First-principles data

AgCuIn (space group I4mm) by PBEsol → formation energy per atom 0.03 eV per atom
Mn3Rh3Sn2 (space group P4mm) by RPBE (remark: doubtful: it includes the strain energy of another functional's geometry) → formation energy per atom -0.07 eV per atom
AsGa3In3P5 (space group P3m1) by PET-MAD-S 1.6 (machine-learned potential) → formation energy per atom -0.40 eV per atom
L10 FeNi by MACE-MPA-0 (machine-learned potential) → formation energy per atom -0.05 eV per atom